Computed values

PBEsol on HSE06 bands + SOC run on ZrCoBi (space group F-43m), conduction electrons (remark: The mobility isn't shown to be converged with the carriers' mesh of wavevectors; The power factor isn't converged with the carriers' mesh of wavevectors) finished: effective density of states (300 K) = 16 ×10¹⁹ per cm³, calculated Seebeck coefficient S at 300 K and 1 × 10¹⁸ cm⁻³ = -580 μV/K, calculated maximum power factor S²σ at T = 300 K = 34 μW/(cm K²), electronic contribution to the dielectric constant = 17.8, εs = 27.6, ħω_max = 33 meV
PBEsol on HSE06 bands + SOC run on HfZrO4 (space group P21), electrons (remark: Along at least one direction, the mobility isn't converged) finished: effective density of states (300 K) = 25 ×10¹⁹ per cm³, calculated Seebeck coefficient S at 300 K and 1 × 10¹⁸ cm⁻³ = -630 μV/K, calculated maximum power factor S²σ at T = 300 K = 5.3 μW/(cm K²), electronic contribution to the dielectric constant = 4.60, εs = 24.9, ħω_max = 98 meV
PBEsol on HSE06 bands run on anosovite-type Ta3N5, conduction electrons (remark: Along at least one direction, the mobility isn't converged; The power factor isn't converged with the carriers' mesh of wavevectors) finished: effective density of states (300 K) = 1.8 ×10¹⁹ per cm³, calculated Seebeck coefficient S at 300 K and 1 × 10¹⁸ cm⁻³ = -420 μV/K, electronic contribution to the dielectric constant = 8.90, εs = 45.0, ħω_max = 119 meV
PBEsol on HSE06 bands + SOC run on 1T-PtS2, valence-band holes (remark: Along at least one direction, the mobility isn't converged) finished: effective density of states (300 K) = 16 ×10¹⁹ per cm³, calculated Seebeck coefficient S at 300 K and 1 × 10¹⁸ cm⁻³ = 570 μV/K, calculated maximum power factor S²σ at T = 300 K = 19 μW/(cm K²), electronic contribution to the dielectric constant = 13.8, εs = 14.9, ħω_max = 44 meV
PBEsol on HSE06 bands + SOC run on molybdenite (MoS2) (space group P6_3/mmc), conduction electrons (remark: The mobility isn't shown to be converged with the carriers' mesh of wavevectors) finished: effective density of states (300 K) = 13 ×10¹⁹ per cm³, calculated Seebeck coefficient S at 300 K and 1 × 10¹⁸ cm⁻³ = -550 μV/K, calculated maximum power factor S²σ at T = 300 K = 52 μW/(cm K²), electronic contribution to the dielectric constant = 10.8, εs = 10.9
PBEsol on HSE06 bands + SOC run on CdAs2 (space group I4_122), valence-band holes (remark: Along at least one direction, the mobility isn't converged; The power factor isn't converged with the carriers' mesh of wavevectors) finished: effective density of states (300 K) = 0.95 ×10¹⁹ per cm³, calculated Seebeck coefficient S at 300 K and 1 × 10¹⁸ cm⁻³ = 400 μV/K, calculated maximum power factor S²σ at T = 300 K = 11 μW/(cm K²), electronic contribution to the dielectric constant = 13.2, εs = 19.3, ħω_max = 32 meV
PBEsol on HSE06 bands run on delafossite LaCuO2 (space group R-3m), conduction electrons (remark: Along at least one direction, the mobility isn't converged; The power factor isn't converged with the carriers' mesh of wavevectors) finished: effective density of states (300 K) = 5.6 ×10¹⁹ per cm³, calculated Seebeck coefficient S at 300 K and 1 × 10¹⁸ cm⁻³ = -510 μV/K, calculated maximum power factor S²σ at T = 300 K = 7.9 μW/(cm K²), electronic contribution to the dielectric constant = 4.10, εs = 12.0, ħω_max = 87 meV